According to HISS, V2CS (R-3m) has a calculated bandgap energy of 0.00 eV.
At the r²SCAN level, Al substituting for Hg (site 1 of 3) in MgCd3Hg3S7 (P1) (1 in 6) shows a calculated widest gap in the density of states around EF of 1.089 eV and a calculated ε(lowest unoccupied) − ε(highest occupied) of 0.000 eV.